Task: estimate the MACE-MPA-0+D3(BJ) (machine-learned potential) result for the (010) surface plane of gamma-Y2Si2O7 (5.4 Å thick film).
Answer: surface energy per unit area 1.33 J/m2